DFT results

| formula | space group | case | functional | remark | result |
|---|---|---|---|---|---|
| reaction Mo((CH3)3CN)2Cl2* → Mo((CH3)3CN)Cl2* + (CH3)3CN* on Mo(110) precovered with 9.1 CO per nm² | - | surface cell area 1.75 nm² | harmonic transition-state theory on optB88-vdW//rev-vdW-DF2 | the same calculation in rev-vdW-DF2 missed its lab check on clean surfaces' barriers; the barrier may be far too high, as the path may not begin at the reactant's lowest pose; the surface itself rearranges; the layer rearranges into a higher form than its reference, and a lower one may exist; any barrier to entering the layer is left out; only an estimate, as no saddle converged; may be too fast, as any rise to the separated fragments isn't counted | log10 of the reactive sticking probability at 300 °C, assuming no blocking by the layer -1.2 |
| hexagonal La2O3 | P-3m1 | Sb on La's site, net spin 0 μB at charge +2 and 1 μB at charge +1, in a metastable form at charge +2 | HISS | one charge is never the lowest (negative U); such values missed their lab check | vertical PL energy, conduction band electron captured by the defect at q = +2 1.48 eV; vertical photoionisation energy for electron release from charge state +1 4.95 eV |
| reaction Mo((CH3)3CN)2(N(CH3)2)* → Mo((CH3)3CN)2* + N(CH3)2* on Mo/Si-terminated tetragonal MoSi2(110) | - | - | rev-vdW-DF2 | this method missed its lab check | activation energy (E$_a$) relative to the adsorbed reactant state 0.42 eV |
| freestanding (001)-oriented ZrO$_2$ thin film 6 cation layers thick, cut from the ferroelectric orthorhombic Pca2_1 phase | - | polar axis c, 1×2 cell, 2 OH⁻ on the positive face and 2 H⁺ on the negative face, doped with 1 La for Zr plus 1 interstitial H per 53 Å² cell, dopants in the outermost cation layer at the negative face | r2SCAN+rVV10 | not checked against measurements; sensitive to the arrangement of H | doping-induced change in the vacuum level difference (positive polar surface minus negative polar surface) 0.38 eV |